DFT results

* Ge (space group Fd$\bar{3}$m, No. 227), ordered alloy with As on 1 of 16 Ge sites, F$\bar{4}$3m Ge$_{15}$As simulation cell, zero net charge: RPBE average lattice constant a (per host unit cell) 5.855 Å
* monoclinic ZrO$_2$, Y$_{\mathrm{Zr}}$–Mg$_{\mathrm{Zr}}$ center, charge 0, spin 1/2, about C1 symmetry, nucleus: Mg with 6 O at 1.98 to 2.30 Å, part of the defect, 2.3 Å from the atom with the most spin: DFT-HSE06 e²qQ/h for ²⁵Mg 4.77 MHz, quadrupole asymmetry parameter 0.88, net unpaired spin inside the atomic Voronoi polyhedron 0.002 electrons
* near-interface hydrogen interstitial in SiO$_2$/Si(001) model 3, z = 1.3 Å into a-SiO$_2$ (z = 0 at interface 1), nearest bonded atoms 1 Si at q = +1 and 1 Si at q = -1: DFT-HSE06 (remark: one site in one model; its rebonding leaves an atom further out short of a bond; the H stays a proton, with its electrons on the stack's own atoms) net spin magnetic moment in charge state 0 1 Bohr magnetons, distance from the H atom to its nearest bonded neighbor, O, in the 0 charge state 0.962 Å, IAO atomic charge of H for the defect in charge state 0 0.40 e, Hirshfeld spin population of the most spin-polarized atom, Si, charge state 0 0.49 Bohr magnetons
* the reaction Si3H8* → SiH3SiH2* + SiH3* on Ni/Si-terminated NiSi(111) precovered with 6.9 Cl per nm², 1.16 nm² cell: harmonic transition-state theory on optB88-vdW//rev-vdW-DF2 (remark: the same calculation in rev-vdW-DF2 missed its lab check on clean surfaces' barriers; an adsorbed state may be short-lived) log10(k$_f$/s⁻¹) at 200 °C -11.4, log10(k$_f$/s⁻¹) at 300 °C -7.4, log10(k$_f$/s⁻¹) at 400 °C -4.6
* clean GaAs (110), reaction CBr4(g) → CBr3* + Br* (dissociative adsorption; CBr3 goes to the As atom and Br to the Ga atom) at two top atoms that face each other across a trough (bare Ga and bare As), 1.35 nm² surface cell: RPBE//r²SCAN+rVV10 (remark: not checked against measurements) adsorption energy of the reactant before it reacts (negative values mean binding) 0.41 eV, reaction energy from separated reactants to product -0.29 eV
* In-Ga-Zn oxide (amorphous, 5:1:3 metal atomic ratio), Zn atom (bonded to 5 O; 3.41 Å from the defect) at interstitial H (charge +1; as a hydroxyl; nearest metals Ga at 2.5 Å, In at 2.6 Å, In at 2.6 Å, In at 2.9 Å and In at 3.1 Å): DFT-r2SCAN (remark: such values missed their lab check; a learned potential made the glass) zinc-67 quadrupolar coupling C_Q -14.0 MHz, η (EFG) 0.85
* cubic BN (space group F$\bar{4}$3m, No. 216), recoiling N atom, primary knock-on atom with 4 bonds to boron, 0 K simulation cell of 184 atoms, launched roughly 3° off [$\bar{1}$$\bar{1}$$\bar{1}$] and 3° from head-on toward a bonded neighbor, launch line passing 0.1 Å from the boron atom 1.6 Å ahead: r²SCAN molecular dynamics peak kinetic energy of any non-PKA atom (88.7 eV recoil) 66.1 eV, peak kinetic energy of any non-PKA atom (97.2 eV recoil) 73.4 eV, peak kinetic energy of any non-PKA atom (106 eV recoil) 81.1 eV
* bare Ag(111), ordered monolayer of the amine C4H11N (R-NH2 → RNH2*, R = butyl), 4.63 molecules per nm², 1 per cell: BEEF-vdW on rev-vdW-DF2 geometries (remark: this kind of calculation missed its lab check; such changes were mostly too negative) overlayer-induced change in work function ΔW -2.25 eV
* regular Hf–O bond near the a-HfO$_2$/monolayer MoS$_2$ interface, 2.1 Å into the amorphous HfO2 from interface 1, total charge 0, reaction: Hf-O + HF → Hf-F + H-O: RPBE (remark: one path at one site in one model; the start was held apart, and is no minimum; not checked against measurements) energy of the initial state with respect to the neutral site plus free HF 1.15 eV
* cubic ZnS (space group F$\bar{4}$3m, No. 216), P on S's site at the S core of the 30° Shockley partial, Burgers vector 1/6⟨112⟩, line along ⟨110⟩, glide plane (111), core structure: glide set, unreconstructed, one defect per 15.2 Å of line: DFT-r2SCAN P nearest-neighbour distance at the dislocation core (q = +1) 2.22 Å, q_Löwdin(P) at the dislocation core, defect charge q = +1 -0.83 e, distance of the lowest-energy site from the dislocation core centre, charge state +1 0.5 Å, percentage excess in Voronoi volume, in the pristine core, at its preferred site in charge state +1 10.1 %
* O dangling bond (backed by one Al) with added H near the interface of amorphous Al2O3 on monolayer MoS2, 0.3 Å into the a-Al$_2$O$_3$ from interface 2: HISS (remark: one site in one model; a nearby site is lower; a lower state of another sort isn't counted; includes a wider rearrangement of the stack; a lower structure may be missing; not checked against measurements) passivation energy relative to a free H atom (positive for binding), E$_F$ at the conduction-band edge of monolayer MoS$_2$ 4.31 eV
* hexagonal La$_2$O$_3$, Cu$_{\mathrm{La}}$ defect, net magnetization 0 μB (q = 0), 1 μB (q = -1): DD-r²SCAN (remark: it has rearranged away from the named sites) ε(-1/0) − E$_v$ 1.84 eV, E$_c$ − ε(-1/0) 4.19 eV